Calculated properties

According to binary-encounter-Bethe (BEB) theory on G0W0 levels//ωB97X-D3(BJ), gaseous NbF5(NH3) (name: amminepentafluoroniobium) (remark: not checked against measurements) has a total ionisation cross section σ_ion for 200 eV electrons of 11.6 Å², a total ionisation cross section σ_ion for 500 eV electrons of 7.59 Å² and a total ionisation cross section σ_ion for 1000 eV electrons of 4.82 Å².
At the binary-encounter-Bethe (BEB) theory on G0W0 levels//ωB97X-D3(BJ) level, gaseous BF2(OH) (name: difluoro(hydroxy)borane) (remark: not checked against measurements) shows a total ionisation cross section σ_ion for 200 eV electrons of 5.04 Å², a total ionisation cross section σ_ion for 500 eV electrons of 3.32 Å² and a total ionisation cross section σ_ion for 1000 eV electrons of 2.11 Å².
According to binary-encounter-Bethe (BEB) theory on G0W0 levels//ωB97X-D3(BJ), gaseous SnF3(OH) (name: trifluoro(hydroxo)tin) (remark: not checked against measurements) has a total ionisation cross section σ_ion for 200 eV electrons of 7.41 Å², a total ionisation cross section σ_ion for 500 eV electrons of 4.81 Å² and a total ionisation cross section σ_ion for 1000 eV electrons of 3.03 Å².
According to binary-encounter-Bethe (BEB) theory on G0W0 levels//ωB97X-D3(BJ), gaseous c-C4H2F6 (name: 1,1,2,2,3,3-hexafluorocyclobutane) (remark: not checked against measurements) has a total ionisation cross section σ_ion for 200 eV electrons of 12.4 Å², a total ionisation cross section σ_ion for 500 eV electrons of 8.18 Å² and a total ionisation cross section σ_ion for 1000 eV electrons of 5.20 Å².
According to binary-encounter-Bethe (BEB) theory on G0W0 levels//ωB97X-D3(BJ), gaseous CoOF (name: fluorooxocobalt) (remark: not checked against measurements) has a total ionisation cross section σ_ion for 200 eV electrons of 5.79 Å², a total ionisation cross section σ_ion for 500 eV electrons of 3.97 Å² and a total ionisation cross section σ_ion for 1000 eV electrons of 2.58 Å².